Simulation summary

BaPtZnGa2 (I-4m2) by r2SCAN → ΔHf -0.59 eV per atom
AsOSe (I4/mmm) by r2SCAN → ΔHf -0.28 eV per atom